DFT results

crystal & case & functional & remark & complexation free energy at 25 °C (reactant complex minus separated reactants) [kJ mol⁻¹] & transition-state Gibbs energy with respect to the separated reactants (Ga–N scission, 25 °C) [kJ mol⁻¹] & Gibbs energy ΔG of the post-reactive complex relative to the reactants at infinite separation (25 °C) [kJ mol⁻¹] \\
\hline
Ga–N hydrolysis (cluster: GaCl$_{2}$(H$_{2}$O)-NH$_{2}$, model for: GaN, reagent and solvent: water) & microsolvated by 3 additional waters, hydrolysis in pure water & PBE0-D3(BJ)/SMD//B3LYP-D4 & this method missed its lab check; includes the metal's uptake of water; the metal may hold too few waters & 10.3 & 50.3 & 1.1 \\